Computed values

When tetragonal Th2Rh2Cd (P4/mbm, #127) is calculated with r²SCAN, the width of the hyperbolic range of photon energy is 0.00 eV, the chroma C* is 3, the lightness L* is 79, the redness a* is 3, the yellowness b* is 1 and the least plasma energy over polarisations is 3.53 eV. We ran r2SCAN+rVV10 on tetragonal Ga2BiAs (P-4m2, #115) and found that its width of the hyperbolic range of photon energy is 0.00 eV, its chroma C* is 0.0, its lightness L* is 69, its redness a* is 0.00, its yellowness b* is -0.4 and its share of sunlight that a flat surface absorbs is 58 %.